DFT results

r2SCAN molecular dynamics run on initially bare amorphous HfO2, then modified (added HF: 0.8 per nm²), recoil ejection of F from the surface, kick along the outward normal to the F atom, which has 1 F-Hf bond to the surface and lies 0.21 Å below the highest atom, 1.19 nm² cell at 0 K, one trajectory after a recoil of 7.94 eV (remark: the fragment may still share charge with the slab where its flight was stopped; a learned potential made the glass) finished: kinetic energy of F along the surface normal at t = 6.2 fs = 6.53 eV, kinetic energy of F along the surface normal at t = 13.25 fs = 4.86 eV, kinetic energy of F along the surface normal at t = 19.95 fs = 3.85 eV, kinetic energy of F along the surface normal at t = 28.84 fs = 3.03 eV, kinetic energy of F along the surface normal at t = 37.84 fs = 2.52 eV, kinetic energy of F along the surface normal at t = 48.34 fs = 2.20 eV